DFT results

the reaction NH2NH* → NHNH* + H* on Ru(0001); r²SCAN+rVV10//rev-vdW-DF2 (remark: not checked against measurements); reaction energy (each species adsorbed separately): -0.07 eV